Computed values

We ran r²SCAN on Ti3FePd2Al3 (P-62m) and found that its mean spins by Hirshfeld partitioning (Fe) is 0.95 μB. We ran r2SCAN + spin-orbit coupling on conduction-band electrons in KMgBi (P4/nmm) (remark: The undoped crystal's own electrons and holes change the coefficient by 10 μV/K or more up to 10¹⁸ per cm³ at 900 K, and the second set's often at heavier doping and lower temperature too. Those values hang on the gap, and on giving electrons and holes the same relaxation time. r2SCAN usually makes a gap too narrow. HSE06 gives these bands a gap of 0.46 eV) and found that its max. power factor/τ (Seebeck magnitude ≥ 100 μV/K, T = 600 K) is 3.0 ×10¹⁰ W/(m K² s). When ZnV2Te4 (I4_1/amd) is calculated with r2SCAN + spin-orbit coupling, the orbital contribution to the Te magnetic moment with spins oriented along the c axis is 0.020 Bohr magnetons and the m_orb(Te) for M ∥ a is 0.018 Bohr magnetons. When Hf3Mn2Ir (P4/mmm) is calculated with r²SCAN, the C44 is 52.6 GPa and the C66 is 53.4 GPa. When La6GaSn2 (P-62m) is calculated with r²SCAN, the Curie temperature is 491 K, the molecular-field ordering temperature is 688 K, the Curie-Weiss temperature θCW is 674 K and the magnon bandwidth W is 726 meV. We ran r2SCAN with HSE06 band edges on antisite Ba on the La sublattice in BaLa2O4 (Fd-3m) (at the allowed chemical potentials that minimize its formation energy) (remark: further charges may be stable) and found that its ΔEf(q = 0) with the Fermi energy at the VBM is 1.36 eV and its ΔEf(q = -1) with the Fermi energy at the VBM is 2.19 eV. We ran r2SCAN with HSE06 band edges on a Cl dopant on an O site in Ba3Sc4O9 (R-3m) (Wyckoff site 18h, x = 0.16, y = 0.84, z = 0.78, growth conditions giving the lowest defect formation energy) (remark: further charges may be stable) and found that its E_form (EF at midgap) is 0.96 eV. When hole carriers in SbN2F5 (Immm) is calculated with HSE06 + spin-orbit coupling (remark: The holes are so heavy that they may hop rather than move in bands, which the calculation assumes), the thermopower at 300 K for a doping level of 1e+18 cm⁻³ is 825 uV/K, the thermopower at 300 K for a doping level of 1e+19 cm⁻³ is 626 uV/K, the thermopower at 300 K for a doping level of 1e+20 cm⁻³ is 428 uV/K and the thermopower at 300 K for a doping level of 1e+21 cm⁻³ is 227 uV/K. When the 197Au Mössbauer spectrum of CaAuGa2Al (Imm2) is calculated with r²SCAN, the Mössbauer quadrupole splitting of gold is -1.95 mm/s, the principal component of the electric field gradient at the gold site is -18.4 ×10²¹ V/m² and the asymmetry parameter of the electric field gradient at Au is 0.03. We ran r2SCAN + spin-orbit coupling on AgCrHfSe4 (Imma) and found that its magnetocrystalline anisotropy K is 0.0036 MJ/m³ and its MAE is 0.0037 meV per magnetic atom. When S on O's site in Nb2P4O15 (P21) (site 2a at 0.16 0.21 0.32, in the growth that favours it most) is calculated with r2SCAN with HSE06 band edges (remark: further charges may be stable), the ΔEf(q = +1) with the Fermi energy at the VBM is -2.04 eV and the ΔEf(q = 0) with the Fermi energy at the VBM is 0.41 eV. We ran r²SCAN on Ag3GeF7 (Cm) and found that its one-dimensional rms displacement of Ag atoms at 298 K is 0.175 Å, its one-dimensional rms displacement of Ge atoms at 298 K is 0.128 Å and its one-dimensional rms displacement of F atoms at 298 K is 0.184 Å. When Bi3SbSe6 (P2_1/m) is calculated with r2SCAN + spin-orbit coupling (remark: The undoped crystal's own electrons and holes change the coefficient by 10 μV/K or more up to 10¹⁸ per cm³ at 600 K and up to 10¹⁹ at 900 K, and the second set's often at heavier doping and lower temperature too. Those values, of which some even have their sign reversed, hang on the gap, and on giving electrons and holes the same relaxation time. r2SCAN usually makes a gap too narrow. HSE06 gives these bands a gap of 0.86 eV), the Seebeck coefficient S of the undoped material at 300 K along the principal axis of lowest conductivity is -314 uV/K. We ran r²SCAN on CrGeOS (P1) and found that its 3d orbital population per Cr atom (occupied states) is 4.5, its DOS-weighted average of E − E_VBM over occupied Cr 3d states is -1.87 eV, its 4s orbital population per Ge atom (occupied states) is 1.5, its DOS-weighted average of E − E_VBM over occupied Ge 4s states is -7.03 eV, its 4p orbital population per Ge atom (occupied states) is 1.6 and its DOS-weighted average of E − E_VBM over occupied Ge 4p states is -4.29 eV. We ran r²SCAN on CrON (C2/m) and found that its net spin moment is 0.00 Bohr magnetons per atom. We ran r2SCAN + spin-orbit coupling on Ga2AlSb3 (I-4m2) (remark: The undoped crystal's own electrons and holes change the coefficient by 10 μV/K or more up to 10¹⁹ per cm³ at 900 K, and the second set's often at heavier doping and lower temperature too. Those values hang on the gap, and on giving electrons and holes the same relaxation time. r2SCAN usually makes a gap too narrow. HSE06 gives these bands a gap of 0.96 eV) and found that its intrinsic Saa(300 K) is -661 uV/K.